Calculated properties

PBEsol run on CuAgPt (I4mm) finished: C33 = 199.0 GPa, C44 = 86.38 GPa, ħω_p (directional average) = 6.994 eV, bare in-plane plasma frequency ωp,ab = 7.377 eV, unscreened plasma frequency along c = 6.156 eV, orientation-averaged ρλ product = 8.500 10⁻¹⁶ Ω m²
PBEsol run on CaRbSbI6 (P312) finished: C33 = 6.26 GPa, C44 = 4.07 GPa, isotropic Poisson ratio (VRH) = 0.334, longitudinal wave velocity of the polycrystalline aggregate = 1.771 km/s, polycrystalline shear wave velocity = 0.884 km/s, θD from the mean sound velocity = 81.97 K